1. bare W(110) surface, surface W atom (bonded to 10 W, and to N of the adsorbate; 0.1 Å above the adsorbate-free surface's top heavy atom; one of 2 alike) beside reacted Hf(NMe2)4 (split into C8H23HfN4 (on W) and H (on W)), at a coverage of 0.88/nm²: r2SCAN on r2SCAN+rVV10 geometries (remark: other products may be lower) Bader charge on W in the ground state 0.14 e, Bader charge of W with the core hole (hole charge included) -0.48 e, initial-state ΔBE(W 4f7/2) range across like atoms (max − min) 0.12 eV